DFT results

compound  space group  functional  r2SCAN gap without the coupling [eV]
CsRb2Ge2Br7  C2/m  r²SCAN  1.26
NaAgBr4  P21/c  r²SCAN  0.56
K2SrTh2Mo6O24  P-1  r²SCAN  2.97
Na2Y3AgSe6  C2/m  r²SCAN  2.07
argyrodite-type Ag7AsS6  -  r²SCAN  0.83
Cu2HgSiSe4  Pmn21  r²SCAN  0.30
ZnAl2GeN4  I-42m  r²SCAN  3.37
CsRbCu2F8  I-4  r²SCAN  1.83